At the PBE+D3(BJ) level, indium substituting for gallium (InGa) (next to 2 As and 2 Sb) in Ga$_{3}$AsSb$_{2}$ (#8) (site fraction 1/15) shows a substitution energy of 0.18 eV. At the PET-OMat-S+D3(BJ) (machine-learned potential) level, lithium substituting for beryllium (LiBe) in beryllium diiodide (#15) (site fraction 1/10) (remark: doubtful: it relaxed to a cell whose proportions differ from the given one's by over 8%) shows a substitution energy of -0.73 eV. At the PBE level, germanium substituting for silicon (GeSi) in dizirconium silicide (#140) (site fraction 1/8) (remark: doubtful: it includes the strain energy of another functional's geometry) shows a substitution energy of 0.16 eV. At the optB88-vdW level, W substituting for Nb in YNbO4 (P2/c) (1 in 4) (remark: doubtful: it includes the strain energy of another functional's geometry) shows a substitution energy of 2.87 eV. At the PBEsol level, thallium substituting for tin (TlSn) in Pb$_{3}$SnS$_{4}$ (#123) (site fraction 1/4) shows a substitution energy of 0.31 eV. At the SevenNet-l3i5 (machine-learned potential) level, chlorine substituting for tellurium (ClTe) (site 3 of 4) in orthorhombic tungsten(IV) telluride (site fraction 1/16) (remark: doubtful: it includes the strain energy of another functional's geometry) shows a substitution energy of -0.45 eV. According to PET-OMAD-S (machine-learned potential), strontium substituting for calcium (SrCa) in CaIn$_{2}$ (#194) (site fraction 1/12) has a substitution energy of 0.00 eV. At the PET-OMat-S (machine-learned potential) level, Cd substituting for In in InGaSb2 (P3m1) (1 in 9) shows a substitution energy of 0.33 eV. At the PET-MAD-S 1.6 (machine-learned potential) level, Zn substituting for Al (site 2 of 2) in D022 NbAl3 (I4/mmm) (1 in 27) shows a substitution energy of 0.42 eV. At the PBEsol level, iodine substituting for selenium (ISe) in Hg$_{3}$SeTe$_{2}$ (#119) (site fraction 1/5) (remark: doubtful) shows a substitution energy of -0.21 eV. At the revPBE+D3(BJ) level, mercury substituting for gallium (HgGa) (site 3 of 3) in ordered Al$_{0.5}$Ga$_{0.5}$As (#8) (site fraction 1/9) (remark: doubtful: it includes the strain energy of another functional's geometry) shows a substitution energy of 1.72 eV. At the PET-OMat-S (machine-learned potential) level, zinc substituting for lithium (ZnLi) in α-dilithium oxide (site fraction 1/16) shows a substitution energy of 3.63 eV. At the MACE-MPA-0 (machine-learned potential) level, magnesium substituting for silver (MgAg) in AgCuIn$_{4}$ (#97) (site fraction 1/4) shows a substitution energy of 0.01 eV. According to MACE-MPA-0+D3(BJ) (machine-learned potential), Ba substituting for Sr in SrH4O3 (Pmc21) (1 in 4) has a substitution energy of 0.32 eV. At the PET-OMAD-S (machine-learned potential) level, aluminum substituting for germanium (AlGe) (site 3 of 7) in ordered Ge$_{0.875}$Si$_{0.125}$ (#160) (site fraction 1/28) shows a substitution energy of 0.23 eV. At the PET-MAD-S 1.6 (machine-learned potential) level, bismuth substituting for tellurium (BiTe) (site 3 of 3) in ordered HfSe$_{0.5}$Te$_{1.5}$ (#156) (site fraction 1/12) (remark: doubtful: it includes the strain energy of another functional's geometry) shows a substitution energy of 1.45 eV. At the SevenNet-0+D3(BJ) (machine-learned potential) level, Se substituting for Sb (next to 4 Al) in GaAl2Sb3 (I-4m2) (1 in 15) shows a substitution energy of -1.03 eV. According to SevenNet-l3i5 (machine-learned potential), Ga substituting for W in a sheet of WSe2 (1 in 12) has a substitution energy of 1.39 eV. At the r2SCAN level, P substituting for C in Y3C2I (P-3m1) (1 in 8) shows a substitution energy of -2.04 eV. At the PBE level, tantalum substituting for niobium (TaNb) in bismuth orthoniobate (#13) (site fraction 1/4) shows a substitution energy of -0.57 eV. According to r²SCAN+rVV10, chlorine substituting for selenium (ClSe) in SnGe$_{2}$SeTe$_{2}$ (#156) (site fraction 1/4) (remark: doubtful: it includes the strain energy of another functional's geometry) has a substitution energy of 0.33 eV. At the MACE-MPA-0 (machine-learned potential) level, zinc substituting for antimony (ZnSb) (5-fold site) in a sheet of Sb$_{2}$STe$_{2}$ (site fraction 1/12) shows a substitution energy of -0.21 eV. According to PET-MAD-S 1.6 (machine-learned potential), In substituting for Sn in Heusler LiAg2Sn (Fm-3m) (1 in 8) has a substitution energy of -0.08 eV. According to SCAN, Sn substituting for Mg (16-fold site) in Mg16ScAl12 (I-43m) (1 in 16) (remark: doubtful: it includes the strain energy of another functional's geometry) has a substitution energy of 0.09 eV.